DFT results

Calculations on MoNbN2 in P-6m2, no. 187 ([0001], [1-100] shear strain component = +2.25%) with PBE yield a DOS within ~0.2 eV of EF of 0.414 states/eV per atom, a strain energy Es of 4.192 meV per atom and a σ_shear of 5.708 GPa.
Calculations on NbSTe in P-6m2 with PBE+D3(BJ) yield a DOS within ~0.2 eV of EF of 1.161 states/eV per atom.